Simulation summary

## single-layer MoS₂ with an amorphous HfO₂ overlayer, O atom (bonded to 1 H at 0.97 Å and 2 Hf at 2.10 to 2.17 Å; bonded to the added H; 1.1 Å into the amorphous HfO2 from the interface) at Cl on S's site with added H (charge +1; spin moment 1 μB; 0.6 Å into the monolayer MoS2 from the interface) in a stack
HSE06 on HSE06+D3(BJ) geometries results
remark: one small model of the interface
intrinsic-atomic-orbital (IAO) charge of O (ground state): -0.76 e

## amorphous Al2O3 on amorphous In3GaZn2O8, O atom (bonded to 1 H at 0.98 Å, 1 Ga at 1.97 Å, 1 Zn at 2.02 Å and 1 In at 2.42 Å; bonded to the added H; 1.6 Å into the amorphous In3GaZn2O8 from the interface) at an In vacancy with added H (charge +1; spin moment 1 μB; 1.6 Å into the amorphous In3GaZn2O8 from the interface) in a stack
HSE results
remark: one small model of the interface; the passivant doesn't stay bonded at the defect
intrinsic-atomic-orbital (IAO) charge of O (ground state): -0.83 e

## bilayer of a-HfO₂ on top of a-In₂O₃, O atom (bonded to 1 Hf at 2.06 Å and 2 In at 2.08 to 2.12 Å; 2.6 Å from the defect's centre; 0.5 Å into the amorphous HfO2 from the interface) at an O vacancy with added F (charge +1; 2.3 Å into the amorphous HfO2 from the interface) in a stack
HSE results
remark: one small model of the interface
intrinsic-atomic-orbital (IAO) charge of O (ground state): -0.82 e

## monoclinic HfO₂(001)/amorphous SiO₂ stack, O atom (bonded to 4 Hf at 2.11 to 2.36 Å; 2.3 Å from the defect's centre; 5.2 Å into the monoclinic HfO2 from the interface) at an O vacancy (charge +1; spin moment 1 μB; 5.9 Å into the monoclinic HfO2 from the interface) in a stack
HSE results
remark: one small model of the interface
intrinsic-atomic-orbital (IAO) charge of O (ground state): -0.78 e